compound; symmetry; system; functional; remark; result
Ti2Pd2GeSi; R3m, No. 160; +2.4% biaxial strain in (0001), no Poisson relaxation; PET-OMat-S (machine-learned potential); -; "E_strain 19.35 meV/atom; average in-plane normal stress (+ tensile, − compressive) 6.927 GPa"
GeSiC2; R3m, No. 160; +1% uniaxial strain parallel to [0001]; r2SCAN meta-GGA; -; "E_strain 1.634 meV/atom; uniaxial stress (+ tensile, − compressive) 4.573 GPa"
zirconium disulphide; R-3m, No. 166; biaxial ε∥ = +1%, (0001) plane; rev-vdW-DF2; -; "E_strain 2.140 meV/atom; average in-plane normal stress (+ tensile, − compressive) 1.491 GPa"
SiC; C2/m; -3.6% uniaxial strain along [100]; PET-OMat-S (machine-learned potential); -; "E_strain 16.32 meV/atom; uniaxial stress (+ tensile, − compressive) -13.04 GPa"
Cd4SnSe5; I4/mmm; +1% uniaxial strain along [110]; PET-MAD-S 1.6 (machine-learned potential); -; "E_strain 0.585 meV/atom; uniaxial stress (+ tensile, − compressive) 0.814 GPa"
ilmenite-type lithium metaniobate; -; biaxial ε∥ = -2%, (11-20) plane; DFT (PBEsol); -; "E_strain 4.413 meV/atom; average in-plane normal stress (+ tensile, − compressive) -3.309 GPa"
CaGe3S4; Pm, No. 6; +2.4% biaxial strain in (010), no Poisson relaxation; BEEF-vdW; -; "E_strain 4.633 meV/atom; average in-plane normal stress (+ tensile, − compressive) 1.311 GPa"
coesite (silicon(IV) oxide); -; +1% biaxial strain in (010), no Poisson relaxation; Vashishta (force field); -; "E_strain 0.763 meV/atom; average in-plane normal stress (+ tensile, − compressive) 1.040 GPa"
Fe4HfSi3; P4/mmm, No. 123; biaxial ε∥ = -2%, (001) plane; MACE-MPA-0 (machine-learned potential); -; "E_strain 11.27 meV/atom; average in-plane normal stress (+ tensile, − compressive) -7.692 GPa"
AlBAs2; P-4m2, No. 115; biaxial ε∥ = +1.5%, (001) plane; r2SCAN meta-GGA; -; "E_strain 4.526 meV/atom; average in-plane normal stress (+ tensile, − compressive) 2.615 GPa"
Ga2Sb; P63/mmc; +2.4% uniaxial strain along [0001], other dimensions held; HSE06 hybrid DFT; doubtful; E_strain 4.434 meV/atom
tetragonal zirconium(IV) oxide; -; shear strain of +1.5% between the [100] and [001] directions; r2SCAN+D3(BJ); -; "E_strain 0.269 meV/atom; τ_shear 0.508 GPa"
monoclinic Cu2SiS3; Cc; +3% biaxial strain in the (001) plane, other dimensions held; r2SCAN meta-GGA; -; "E_strain 19.23 meV/atom; average in-plane normal stress (+ tensile, − compressive) 5.455 GPa"
CdHg4Se3Te2; Imm2, No. 44; biaxial ε∥ = -0.8%, (001) plane; r2SCAN meta-GGA; -; "E_strain 0.487 meV/atom; average in-plane normal stress (+ tensile, − compressive) -0.310 GPa"
Ga3In2Bi5; I-4m2, No. 119; biaxial ε∥ = +0.8%, (100) plane; HSE12; -; "E_strain 1.184 meV/atom; average in-plane normal stress (+ tensile, − compressive) 0.665 GPa"
MgHgZn2S4; R3m, No. 160; biaxial ε∥ = +2.4%, (0001) plane; DFT-LDA; -; "E_strain 9.043 meV/atom; average in-plane normal stress (+ tensile, − compressive) 2.779 GPa"